Calculated properties

Within MACE-MPA-0 (machine-learned potential), GaAl6As6Bi (#160) (remark: without LO-TO splitting) is found to have a highest Γ-point phonon frequency of 360 1/cm.